Calculated properties

Al1 Ga3 N1 Sb3 (Pmm2, #25) / SCAN+rVV10 / D(E) averaged from about 0.2 eV below to about 0.2 eV above E$_F$: 0.169 states/eV per atom
HfCu (P4/nmm) / WC / D(E) averaged from about 0.2 eV below to about 0.2 eV above E$_F$: 0.538 states/eV per atom / Fermi velocity averaged over the Fermi surface: 4.818 10⁵ m/s
As1 Fe1 O1 Si1 (P4mm, #99) / r2SCAN meta-GGA (remark: not the ground state; doubtful: the run may have ended in a false, metastable or unconverged electronic or spin state) / D(E) averaged from about 0.2 eV below to about 0.2 eV above E$_F$: 0.703 states/eV per atom
Ga1 Nb1 (Cmcm, #63) / HSE12 / D(E) averaged from about 0.2 eV below to about 0.2 eV above E$_F$: 0.171 states/eV per atom / Fermi velocity averaged over the Fermi surface: 5.146 10⁵ m/s
ZnSe (Fm-3m), +1% biaxial strain in the (001) plane / HSE06 hybrid DFT / D(E) averaged from about 0.2 eV below to about 0.2 eV above E$_F$: 0.158 states/eV per atom / Fermi velocity averaged over the Fermi surface: 3.890 10⁵ m/s / strain energy per atom: 1.572 meV per atom / ⟨σ$_∥$⟩ (tension positive): 1.293 GPa
Sn1 Y2 Zn6 (P$\bar{3}$m1, #164) / BEEF-vdW / D(E) averaged from about 0.2 eV below to about 0.2 eV above E$_F$: 0.632 states/eV per atom
B2 Cr1 Re1 (Amm2, #38) / SOGGA11 / D(E) averaged from about 0.2 eV below to about 0.2 eV above E$_F$: 0.694 states/eV per atom / Fermi velocity averaged over the Fermi surface: 3.833 10⁵ m/s
Hf1 Se2 Te2 Ti1 (P$\bar{3}$m1, #164), +1.5% strain along [11$\bar{2}$0], no Poisson relaxation / HSE06+D3(BJ) / D(E) averaged from about 0.2 eV below to about 0.2 eV above E$_F$: 0.284 states/eV per atom / strain energy per atom: 1.963 meV per atom / σ (uniaxial, tension positive): 1.724 GPa
YCuMnGe2 (I-4m2) / HSE06 hybrid DFT / D(E) averaged from about 0.2 eV below to about 0.2 eV above E$_F$: 0.306 states/eV per atom / spin polarization near E$_F$: -45.51 % / polycrystalline shear modulus in the Voigt-Reuss-Hill approximation: 51.86 GPa / VRH Young's modulus: 130.1 GPa / C$_{11}$: 160.5 GPa / C$_{12}$: 41.41 GPa
Au2 La1 P2 Sr1 (P$\bar{3}$m1, #164) / WC / D(E) averaged from about 0.2 eV below to about 0.2 eV above E$_F$: 0.370 states/eV per atom
C3 V1 W2 (Cm, #8) / optPBE-vdW / D(E) averaged from about 0.2 eV below to about 0.2 eV above E$_F$: 0.584 states/eV per atom
Ga1 Ir1 (Pnma, #62) / MS-B86bl / D(E) averaged from about 0.2 eV below to about 0.2 eV above E$_F$: 0.492 states/eV per atom